Calculated properties

Within r²SCAN, a (0001)-oriented surface of Mg-Ag-Ga compound MgAg₃Ga₃ (R3̄) (10.4 Å thick) is found to have a computed band gap of 0.00 eV. Within LDA+U, the (010) surface of GdRu2B2 (Fddd) (8.9 Å film) is found to have a computed band gap of 0.00 eV. the Co-Pd compound Co₅Pd₃ (P3m1) was studied in BEEF-vdW, where its average DOS within approximately ±0.2 eV of the Fermi level equals 0.906 states/eV per atom, its degree of spin polarisation around EF equals -65.51 % and its maximum spin magnetic moment on a single atom equals 1.820 μB. the Hf-Hg-Bi-Pb compound Hf₆HgBiPb (P6̄) was studied in HSE06, where its atomic volume equals 22.6 Å³ per atom. Within PBEsol, a (001)-oriented surface of LiLaGe₂ (lithium lanthanum germanide) (Pnma) (16.2 Å thick) is found to have a surface energy per unit area of 1.09 J/m^2. Within HSE06, a Sn_{Hf} center (15-fold site) in Hf₃Se (hafnium selenide) (Cmcm) (substitution level 1/18) (remark: doubtful) is found to have a substitutional energy of 0.90 eV. Within r²SCAN, Y3Zn2Al3 (Cmcm) is found to have an enthalpy of formation of -0.51 eV atom⁻¹. Within MACE-MPA-0 (machine-learned potential), a W_{Ta} center (site 2 of 2) in ZrTa₄C₅ (zirconium tantalum carbide) (I4/mmm) (substitution level 1/20) is found to have a substitutional energy of 1.50 eV. A Ga_{Sb} center in Pd₂InSb (palladium indium antimonide) (P6̄m2) (substitution level 1/8) was studied in HSEsol, where its average DOS within approximately ±0.4 eV of the Fermi level equals 0.379 states/eV per atom. Within r²SCAN, the (11-20) surface of Pt3Pd2Zn4 (P-3m1) (8.5 Å film) is found to have a work function Φ of 4.88 eV. AlB2-type BaGa₂ was studied in r²SCAN, where its atomic volume equals 28.9 Å³ per atom. Within DD-PBE0, an In_{Zn} center in Sc₂ZnO₄ spinel (substitution level 1/4) (remark: doubtful) is found to have a total magnetization of the cell of 0.500 μB and a maximum spin magnetic moment on a single atom of 0.191 μB. Within r²SCAN, ordered Mo₀.₅W₀.₅TlO₄ (Immm) is found to have a reflectance at 589 nm of 11.40 %, a refractive index at 589 nm of 1.909, an imaginary part of the refractive index at 589 nm of 0.395, a refractive index at 193 nm of 1.452 and an imaginary part of the refractive index at 193 nm of 0.993. A (112̄0) slab of Pt₂PdTe₆ (platinum palladium telluride) (approximately 10 Å in thickness, {10-10}-oriented in the parent hexagonal frame, selenium in place of the outermost tellurium) was studied in PBEsol, where its work function Φ equals 5.30 eV. Within HSE06, a (112̄0)-oriented surface of Nb₄ZnSnC₂ (niobium zinc tin carbide) (P6̄m2) (4.8 Å thick) is found to have an average DOS within approximately ±0.2 eV of the Fermi level of 0.350 states/eV per atom. A neutral V_{Pt} center in Zr-Pt-Pd compound Zr₆PtPd (Pm3̄) (vs. pure elements, 32 atoms/cell) was studied in MS0 (remark: doubtful: it includes the strain energy of another functional's geometry), where its formation energy E_f equals 5.10 eV. ordered In₀.₅Al₀.₅P₀.₅Sb₀.₅(112̄0) surface (P3m1) (8.5 Å thick) was studied in PET-OMAD-S (machine-learned potential), where its surface energy per unit area equals 0.46 J/m^2. The (100) surface of La2Mn2O3Se2 (I4/mmm) (6.0 Å film) was studied in PBEsol (remark: not the ground state), where its surface energy per unit area equals 0.94 J/m^2. Within LDA, SnNi₂SeS₂ (C2/m) is found to have an average DOS within approximately ±0.4 eV of the Fermi level of 0.540 states/eV per atom. the Pu-Ta-Rh compound Pu₂TaRh₉ (P3̄m1) was studied in HSE06, where its computed band gap equals 0.00 eV. SrMg₅Se₆ (strontium magnesium selenide) (C2/m) was studied in r²SCAN, where its electron effective mass m* equals 0.39 mₑ. Within PET-OMat-S (machine-learned potential), TiIrP (titanium iridium phosphide) (P6̄2m) is found to have a G_VRH of 82.34 GPa, a Young's modulus (Voigt–Reuss–Hill average) of 219.1 GPa, a stiffness matrix element C11 of 382.6 GPa, a stiffness matrix element C12 of 163.0 GPa, a stiffness matrix element C13 of 141.3 GPa and a stiffness matrix element C33 of 297.5 GPa. Within HSE06, a (101)-oriented surface of V₅Se₄ (vanadium selenide) (I4/m) (9.2 Å thick) (remark: doubtful: the cells may differ in a second way, such as a distortion that only some of them made, so their differences needn't come from the stated change) is found to have a work function Φ of 4.34 eV. Within HSE06, a Cl_{P} center (6-fold site) in TiCo₆P₄ (titanium cobalt phosphide) (P6̄m2) (substitution level 1/12) is found to have an average DOS within approximately ±0.4 eV of the Fermi level of 0.384 states/eV per atom. Within rVV10, SnPt₃S₈ (tin platinum sulfide) (P2/m) is found to have a lowest q = 0 optical phonon frequency ν_opt (minus sign if imaginary) of 57.45 cm⁻¹. Within r²SCAN, a Be_{Al} center in L12 Pt₃Al (substitution level 1/8) is found to have a length of lattice vector a of 3.880 Å, a doped-site bond distance d_avg, averaged over the 12 nearest neighbours of 2.726 Å and a volumetric strain based on volume per atom of -0.684 %. InTaO4 (C2) was studied in MACE-MPA-0 (machine-learned potential), where its enthalpy of formation equals -2.48 eV atom⁻¹. Within r²SCAN, a neutral Rh_{Zn} center (next to 4 Rh and 8 Zn) in Rh-Cu-Zn compound RhCu₂Zn₅ (C2/m) (vs. pure elements, 32 atoms/cell) (remark: doubtful) is found to have a formation energy E_f of -0.25 eV. A Mg_{Ca} center in RbCaH₂F (P4/mmm) (substitution level 1/6) was studied in HSE12, where its computed largest spacing between adjacent energy levels near the Fermi level equals 4.429 eV and its computed energy of the lowest unoccupied state relative to the highest occupied state equals 4.429 eV. A (100)-oriented surface of Ba-Pt-Al compound BaPt₂Al₂ (P4/nmm) (11.1 Å thick) was studied in HSE06, where its computed band gap equals 0.00 eV. Within HSE06, Sn substituting for Bi in SrBiNO5 (P1) (1 in 4) is found to have a substitutional energy of 0.30 eV. Ta₃NbC₅ (tantalum niobium carbide) (Cm) was studied in r²SCAN, where its mean Ta–neighbor distance (6 nearest neighbors) equals 2.205 Å and its mean Nb–neighbor distance (6 nearest neighbors) equals 2.213 Å.